Calculated properties

Calculations on the gas-phase dissociation ZnH(OiPr) → Zn(OiPr) + H with CCSD(T)//ωB97X-D3(BJ) (remark: not checked against measurements) yield a dissociation energy at 0 K of 3.45 eV.